DFT results

1. gallium nitride, Cd-S pair (Cd<sub>Ga</sub>–S<sub>N</sub>), charge 0, Cs symmetry, local vibrational mode: the 2nd highest of 3, in a phonon gap: r²SCAN (remark: its lab check passed, but had no case like this) Δω<sub>harm</sub> (³²S → ³⁴S, defect S atom) -9.4 1/cm
2. the reaction Cu(CF3C(O)CC(CF3)O)(cod)* → Cu(cod)* + CF3C(O)CC(CF3)O* on Al/Cu-terminated θ-CuAl2(101), cod: 1,5-cyclooctadiene: harmonic transition-state theory on optB88-vdW//rev-vdW-DF2 (remark: the same calculation in rev-vdW-DF2 missed its lab check on barriers; the saddle has no imaginary mode on a rigid slab) log10 k<sub>fwd</sub> (s⁻¹) at 200 °C 9.6, log10 k<sub>fwd</sub> (s⁻¹) at 300 °C 10.2, log10 k<sub>fwd</sub> (s⁻¹) at 400 °C 10.5, base-10 logarithm of the per-site reverse rate constant in s⁻¹ at 300 °C and unit coverages 2.9
3. ferroelectric LiNbO3 (R3c), Mn on Li's site, in the growth that favours it most, with chemical potentials relative to the elements of -0.5 eV for Mn and -1.75 eV for Li: r²SCAN with HSE06 band edges (remark: an unsure finite-size correction; not checked against measurements) ΔE<sub>f</sub>(q = +6) with the Fermi energy at the VBM -11.33 eV
4. TiN(001)/a-Al<sub>2</sub>O<sub>3</sub>/TiN(001) MIM structure with 5.2 added oxygen atoms per nm², O atom (bonded to 1 Si at 1.71 Å and 2 Al at 2.00 Å; bonded to the added Si; 3.8 Å into the amorphous Al2O3 from the electrode's outer plane) at Si on Al's site (2.2 Å into the amorphous Al2O3 from the electrode's outer plane) in a stack: r²SCAN ΔSCF (remark: atoms' shifts narrowly missed their lab check; one small model of the interface; the stack has a lower, rebuilt form) O 1s core-level shift relative to the same atom in the defect-free structure 0.66 eV
5. hydroxylated β-Ga2O3(010), with 5.8 terminal OH and 5.8 bridging OH per nm², reaction OH* + AcOH → OAc* + H2O (surface group's replacement), 1.37 nm² cell: HSE06-D3(BJ)//r²SCAN+rVV10 (remark: not checked against measurements) adsorption energy before reaction (negative if bound) -1.23 eV, reaction energy from separated reactants to separated products -0.59 eV, reaction energy from separated reactants to adsorbed products, before desorption -1.24 eV, desorption energy of the volatile product 0.64 eV
6. Ba-Ta co-doped Pbcn Hf<sub>0.5</sub>Zr<sub>0.5</sub>O<sub>2</sub> (3.12 cat.% Ba, 6.25 cat.% Ta), relaxed lattice parameters and positions (zero stress), one Zr<sub>15</sub>Hf<sub>14</sub>Ta<sub>2</sub>BaO<sub>64</sub> SQS, no configurational averaging: r²SCAN (remark: not checked against measurements) min(a<sub>pc</sub>, b<sub>pc</sub>, c<sub>pc</sub>) 4.955 Å, intermediate pseudocubic lattice constant 5.243 Å, long-axis lattice parameter of the pseudocubic cell 5.756 Å
7. adsorbate-free wurtzite-type ZnO(10-10), Al atom (in CH3Al; bonded to C, and to 3 O of the surface) of the adsorbed product of the step AlMe2* → AlMe* + Me* (earlier: AlMe3 monomer dissociates at its bond to Me), surface coverage 0.75 nm⁻²: r²SCAN+rVV10 (remark: the product may have lower forms) internuclear distance of the aluminum-carbon bond 1.98 Å, shortest Al(adsorbate)–O(surface) bond length 1.76 Å, maximum Al–O bond distance to the substrate 1.83 Å, vertical distance above the highest heavy atom of the adsorbate-free surface 0.4 Å
8. quartz (silica) (P3<sub>2</sub>21, #154), Pb replacing Si, charge -1, spin 1/2, about C1 symmetry, nucleus: Pb with 4 O at 2.10 to 2.18 Å, part of the defect and with the most spin: HSE06 (remark: the isotropic part lacks core polarization) isotropic hyperfine splitting constant of ²⁰⁷Pb 32932 MHz, b for ²⁰⁷Pb (A∥ = a + 2b) 70.8 MHz
9. amorphous indium gallium oxide with an atomic In:Ga ratio of 1:2, H atom (neighbours In at 1.87 Å (which has 5 O), In at 1.96 Å (6 O); nearest O at 2.39 and 2.44 Å) at an O vacancy with one H 2.5 Å away (charge 0; as H on metal; the missing O was bonded to 1 In and 3 Ga; the metals nearest to the vacant site are Ga at 1.8 Å, Ga at 2.0 Å, Ga at 2.3 Å, In at 2.6 Å and Ga at 3.2 Å): LAK on r²SCAN geometries (remark: a learned potential made the glass; this form is never the stable one in HSE06) l = 0 component of the spin population in the atom's PAW augmentation sphere 0.012 electrons
10. V2AlC (P63/mmc), O trapped at a vacancy of C, O next to 6 V, including the vacancy's formation, O taken from H2O with release of H2, removed C referred to the pure element: RPBE on rescaled r²SCAN geometries (remark: not checked against measurements) dissolution energy neglecting zero-point vibrations 0.99 eV, E<sub>sol</sub> incl. r2SCAN ZPE 0.79 eV
11. alpha-aluminum oxide (R-3c, #167), Co interstitial, charge 0, spin 1/2, about C1 symmetry, nucleus: Al with 6 O at 1.89 to 1.95 Å, 2.31 Å from the atom with the most spin: r²SCAN on HSE06 geometries (remark: this charge is never the stable one) aluminum-27 nuclear quadrupole coupling eQV_zz/h -4.15 MHz, net spin within the atom's Voronoi cell -0.004 electrons
12. clean W(110), C atom (bonded to 2 H, N and C; one of 3 alike) of intact adsorbed Hf(NEtMe)4, surface coverage 0.67 nm⁻²: PBEsol ΔSCF on r²SCAN+rVV10 geometries (remark: not checked against measurements) core-level C 1s binding-energy shift (relative to C bonded to 2 H, N and C in gaseous Hf(NEtMe)4, after adding the adsorbate-free surface's work function) -0.34 eV
13. amorphous SiOₓ with x = 1.75 (modelled as Si40O70), one N2 molecule, at one cell's lowest site, centred 3.05 Å from the nearest atom of the undisturbed glass, closest contact N to O 3.08 Å: r²SCAN on r²SCAN+rVV10 geometries (remark: not checked against measurements; the glass is a bond-switching model) dissolution energy (referenced to the free gas, negative if favorable) -0.03 eV
14. reaction Ir(C2H4)2(Cp)* → Ir(C2H4)(Cp)* + C2H4* on Ir(211) precovered with 7.7 NH per nm², in-plane cell area 1.82 nm²: rev-vdW-DF2 (remark: this method missed its lab check on clean surfaces' barriers; an adsorbate's ring lies on the surface, and has nearly left its metal; the barrier may be too high, as the path starts above the reactants' lowest state; DFT didn't follow the whole path) reaction barrier measured from the adsorbed reactant 0.48 eV
15. gas-phase dissociative electron attachment e⁻ + Sc(NH2)(NEtMe)2 → Sc(NH2)(NEtMe) + NEtMe⁻: ωB97M-V//ωB97X-D3(BJ) (remark: not checked against measurements) thermochemical threshold E<sub>th</sub>(0 K) 3.16 eV
16. amorphous indium zinc oxide with an atomic In:Zn ratio of 1:1, Zn atom (bonded to 4 O; 3.39 Å from the defect) at an O vacancy (charge +2; the missing O was bonded to 1 In and 2 Zn; nearest metals Zn at 2.0 Å, Zn at 2.1 Å, In at 2.2 Å, Zn at 3.4 Å and Zn at 3.6 Å): r²SCAN (remark: such values missed their lab check; a learned potential made the glass) ⁶⁷Zn quadrupolar coupling constant C_Q -27.3 MHz, η<sub>Q</sub> 0.31
17. 4H-SiC(0001), with one OH on each top Si atom, ordered monolayer of the aminosilane C11H19NSi (O-H* + R-SiMe2(NMe2) → O-SiMe2R* + HNMe2, R = benzyl), 2.44 molecules per nm², 1 per cell: BEEF-vdW on rev-vdW-DF2 geometries (remark: not checked against measurements; on the hexagonally stacked one of this polytype's two terraces) reaction energy per molecule relative to the uncoated surface and gas-phase molecules (negative = favorable) -0.06 eV
18. CH<sub>3</sub>CH<sub>2</sub>CH<sub>2</sub>CH* → CH<sub>3</sub>CH<sub>2</sub>CH<sub>2</sub>C* + H* on Al/Cu-terminated η2-CuAl(001) (axes b < c < a): harmonic transition-state theory on optB88-vdW//rev-vdW-DF2 (remark: the same calculation in rev-vdW-DF2 missed its lab check on barriers) log10 k<sub>fwd</sub> (s⁻¹) at 200 °C -3.9, log10 k<sub>fwd</sub> (s⁻¹) at 300 °C -0.9, log10 k<sub>fwd</sub> (s⁻¹) at 400 °C 1.2, base-10 logarithm of the per-site reverse rate constant in s⁻¹ at 300 °C and unit coverages 2.7
19. ligand-exchange pathway from TiF<sub>4</sub> + SnCl<sub>4</sub> to TiClF<sub>3</sub> + SnCl<sub>3</sub>F in the gas phase: ωB97M-V//ωB97X-D3(BJ) (remark: not checked against measurements) ΔH of reaction at 298 K 60.3 kJ mol⁻¹, molar Gibbs energy change on reaction at 100 °C and a pressure of 1 bar 51.0 kJ mol⁻¹, molar Gibbs energy change on reaction at 200 °C and a pressure of 1 bar 48.3 kJ mol⁻¹, molar Gibbs energy change on reaction at 300 °C and a pressure of 1 bar 45.7 kJ mol⁻¹, molar Gibbs energy change on reaction at 400 °C and a pressure of 1 bar 43.0 kJ mol⁻¹
20. perovskite-type BaTiO<sub>3</sub> co-doped on the Ba sublattice with 1 Bi and 1 Na per 8 formula units, lowest-energy ordering found, stress-free Cm structure, pseudocubic setting with a ≤ b ≤ c, clamped single-domain response at 0 K: PBEsol (remark: the same calculation in r2SCAN+rVV10 missed its lab check; a very soft mode makes the permittivity uncertain along one axis; functionals give different space groups; the cell is polar, so this may be a frozen ferroelectric's response) static relative permittivity ε<sub>r</sub> (lowest principal value) 21.5, intermediate principal static dielectric constant 350, ε<sub>static</sub> (largest eigenvalue) 407
21. Co(0001) + 19.0 Cl/nm² (adsorbed on the bare surface), surface area of 0.63 nm² per cell: r²SCAN+rVV10 (remark: a lower structure may exist; a rebuilt layer, which a real surface needn't reach; this method missed its lab check on level shifts) Φ 6.20 eV, shift in work function (ΔΦ) caused by the surface modification 1.12 eV
22. hydroxylated monoclinic HfO2(-111), with 2.3 terminal OH and 2.3 bridging OH per nm², reaction O-H* + Mn(iPr-amd)2 → O-Mn(iPr-amd)* + HiPr-amd (first ligand exchange; iPr-amd = N,N'-diisopropylacetamidinato), 1.31 nm² cell: rev-vdW-DF2//r²SCAN+rVV10 (remark: r2SCAN+rVV10 missed its lab check on barriers; a barrierless path may exist; crowded by its periodic images) transition-state energy relative to the adsorbed state 0.22 eV, E<sub>TS</sub> − E(separated reactants) -1.22 eV, reverse barrier from the adsorbed products 0.42 eV
23. sublimation 1/2 La2(OtBu)2(C5H5)4(s) → LaC14H19O(g), molecular crystal, space group P21/c, Z = 2 in the primitive cell, hypothetical structure based on the Er analogue: r²SCAN-D4//rev-vdW-DF2 (remark: the same calculation in rev-vdW-DF2 missed its lab check on differences between like compounds) vibrationless sublimation energy Δ<sub>sub</sub>E at 0 K 175.4 kJ mol⁻¹, solid-to-gas enthalpy change at 298 K 167.8 kJ mol⁻¹
24. (111) surface of TiN with a full NH overlayer where the next nitrogen layer would lie, reacted XeF2 (split into Xe (with no bond to the surface) and 2 × F (on Ti)), surface coverage 1.08 nm⁻²: r²SCAN on r²SCAN+rVV10 geometries (remark: an idealized termination; other products may be lower) work function with the adsorbate present 3.95 eV